| Crystal | Symmetry | System | Method | Remark | Result | measured |
|---|---|---|---|---|---|---|
| Ru2AlSi | P4/mmm | Ir substituting for Ru, 1 in 16 | DFT (LDA) | - | electronic density of states near the Fermi level (within about 0.4 eV) 0.394 states/eV per atom | - |
| TaFe₂Al | P4/mmm | - | DFT-r2SCAN | - | a-axis lattice constant 4.116 Å; c 2.994 Å | - |
| LaNi₄Si₂(1 0 1) surface | I4/mcm | 5.1 Å thin film | DFT-HSE06 | doubtful: it includes the strain energy of another functional's geometry | specific surface energy 1.43 J/m² | - |
| Fe₃SnGe | - | film, in (101̄1) orientation,, thickness t ≈ 8 Å (ordered-cell indices), Os substitution at the outermost Fe sites | DFT-HSE06 | doubtful | work function Φ 4.81 eV | - |
| IrCuO₃ | C2/m | - | DFT-r2SCAN | - | formation enthalpy -0.73 eV atom⁻¹ | - |
| Ti₃Nb₂Al₂C₃ | R3̄m | neutral Ti-on-Al antisite (Ti_Al), 40-site supercell | WC | - | electronic density of states near the Fermi level (within about 0.4 eV) 0.437 states/eV per atom | - |
| calcite-type FeBO₃ | - | - | mTASK | - | largest on-site spin moment 4.319 μ_B | ordered moment = 4.7 μB (for Fe, 77 K) |
| Ba₂LaNbO₆ | C2/m | substitutional Ni on the Nb site (Ni_Nb), 1 out of 4 | DFT-r2SCAN | - | a-axis lattice constant 10.46 Å; b-axis lattice constant 6.044 Å; c 6.134 Å; mean dopant-site bond length (CN = 6) 1.907 Å; ΔV/V (per-atom volumes) -2.023 % | - |
| BaAg₂InSe₄ | I4̄2m | neutral Se-site vacancy (V_Se), pure-element reservoirs, 32-atom supercell | mBEEF | doubtful: it includes the strain energy of another functional's geometry | defect formation enthalpy ΔHf 0.89 eV | - |
| Nb2IrRh | P4/mmm | Hf substituting for Nb, 1 in 16 | r2SCAN+SOC | - | electronic density of states near the Fermi level (within about 0.4 eV) 0.783 states/eV per atom | - |
| HgAl2SnO6 | R-3 | - | SCAN+rVV10 | - | volume 12.5 Å³/atom | - |
| CuInGeO₄ | Cc | substitutional Sn on the Ge site (Sn_Ge), 1 out of 4 | DFT-HSE06 | doubtful: it includes the strain energy of another functional's geometry | substitution energy E_sub 1.39 eV | - |